First-principles data

With GGA-PBEsol, we obtain for SrCa2I6 in P-6, hexagonal a theoretical band-gap energy of 2.7 eV. With HSE, we obtain for B7N5P2 in I-4m2, tetragonal (at 10 GPa) a theoretical band-gap energy of 1.4 eV.